First-principles data

Formula, Case, Theory, Remark, Oxygen-17 quadrupolar coupling C_Q [MHz], Asymmetry parameter η of the electric field gradient tensor
amorphous InGaZnO4, "O atom (bonded to 1 In, 1 Ga and 1 Zn; 3.16 Å from the defect) at an O vacancy (charge +2; the missing O was bonded to 1 In, 1 Ga and 1 Zn; nearest metals Zn at 2.3 Å, In at 2.6 Å, Ga at 2.7 Å, Zn at 3.2 Å and In at 3.4 Å)", r2SCAN, such values missed their lab check; a learned potential made the glass, 5.58, 0.41